Computed values

An ordered monolayer of the thiol C6H5F9S (R-SH → RS* + ½ H2, R = 1H,1H,2H,2H-perfluorohexyl) on bare Ta(110) (3.26 molecules per nm², 1 per cell) was studied in rev-vdW-DF2 (remark: this kind of calculation missed its lab check; such tilts were far too large), where its tilt of the tails from the surface normal equals 42 degrees.